Compound; Space group; System; Functional; Remark; Result
BaCaZnAs2; Cmc21; -; AK13; -; electron effective mass 0.39 m_e
ZnHgBe2S4; P3m1, trigonal; -; PBEsol; -; "hole effective mass (harmonic mean over directions) 0.525 m_e; modulus of rigidity (Hill average) 34.70 GPa; E_VRH 90.61 GPa; elastic stiffness c11 114.8 GPa; elastic stiffness c12 49.69 GPa"
PtRuZrSc; I-4m2, tetragonal; -; PET-OMat-S (machine-learned potential); -; volume per atom 17.7 Å^3/atom
Na4KRbH6; C2/m, monoclinic; -; r2SCAN+D4; -; volume per atom 17.6 Å^3/atom
CuCa; Cmcm, orthorhombic; cell parameters taken from CaAu; r2SCAN+SOC; -; "DOS near EF (about ±0.2 eV) 0.518 states/eV per atom; mean Fermi velocity ⟨vF⟩ 5.872 10⁵ m/s"
LuSbCl6; C2, monoclinic; -; HSE06+BSE; doubtful; "exciton binding energy (lowest direct state) 1.064 eV; lowest optically allowed excitonic transition energy 3.451 eV; n at 589 nm including e–h interaction 2.138"
MnNi5Sn2N2; I4/mmm; -; WC; -; "DOS near EF (about ±0.4 eV) 0.570 states/eV per atom; spin polarisation in the vicinity of the Fermi level 11.48 %; maximum atom-resolved spin moment 2.743 Bohr magnetons"
Al2In2AsSb3; P3m1, trigonal; -; PBEsol; -; "elastic stiffness c44 19.88 GPa; νH 0.293; empirical Vickers hardness estimate 3.676 GPa; polycrystalline longitudinal elastic wave velocity vl 4.085 km/s; transverse elastic wave velocity in the polycrystal 2.211 km/s; θD from the mean sound velocity 236.0 K"